Calculated properties

compound  space group  system  theory  remark  work function [eV]  experiment
W2Mo2Te7Se  -  2D sheet  MS2  doubtful  4.68  -
PbBi (110)  P4/mmm  5.0 Å slab  r2SCAN meta-GGA  -  3.59  -
4H-Au (0001)  -  4.8 Å slab  DFT (PBEsol)  -  5.53  Au (Fm-3m): work function 5.32 eV
SnGeSb4Se8  -  Si_Sb center (site 3 of 4) in a sheet, 12.5% Si doping  DFT-LDA  doubtful  5.22  -
η-AuSn4 (001)  Ccce  9.8 Å slab  DFT (PBE)  -  4.31  -
ZrTiN2  C2/m  (010) surface, 9.3 Å film  DFT (PBEsol)  -  2.77  -
Ta2GeSi3 (010)  Amm2  7.0 Å slab  DFT (PBEsol)  -  4.23  -
Mn3Sn (0001)  P63/mmc  4.2 Å slab  r2SCAN meta-GGA  doubtful  4.25  -
GeSSe  -  I_Se center in a sheet, 1 out of 12  DFT (PBE)  doubtful  5.75  -
CaHfPt2  Amm2  (010) surface, 10.1 Å film  DFT (PBEsol)  -  2.96  -
Co5Ge2Si3 (100)  C2/m  6.0 Å slab  DFT (PBEsol)  -  4.85  -
B27 TiSi (100)  -  16.3 Å slab  PW91  -  2.70  -
CuBi  P63/mmc  (11-20) surface, 6.5 Å film  PBE+D3  -  4.35  -
Ru2Sb2TeS  P21  (001) surface, 18.0 Å film  DFT (PBEsol)  -  4.10  -
TiNiSi2 (001)  Pmmn  9.7 Å slab  r2SCAN meta-GGA  -  3.56  -
MnBi2S2Te2  R3m  2D sheet, N = 2 layers  rev-vdW-DF2  doubtful  4.41  -
CoCu (001)  P2/m  18.2 Å slab  DFT (PBEsol)  -  5.02  -
PtSeTe (11-20)  P3m1  7.8 Å slab  DFT (PBE)  -  4.92  -
Pd5Ni (10-10)  P-3m1  4.8 Å slab  WC  -  5.14  -
VCo2NiSi2  Pmn21  (100) surface, 3.6 Å film  rVV10  -  4.76  -
PtNiGe2 (010)  P21/m  3.6 Å slab  DFT (PBEsol)  -  4.95  -
HfTiGeSi3 (100)  C2  6.5 Å slab  DFT (PBEsol)  -  4.19  -
FeTaSe4  Cm  2D sheet, N = 4 layers  optB88-vdW  doubtful  5.09  -
TaVN2 (100)  Imm2  5.8 Å slab  DFT (PBE)  -  4.22  -